Computed values

compound & system & theory & remark & distance from the O atom to its nearest neighbour, Mg (charge -2) [Å] \\
\hline
tetragonal F$_{2}$Mg & interstitial O atom & DD-RSH-CAM & the guest may have taken a host atom's site & 1.87 \\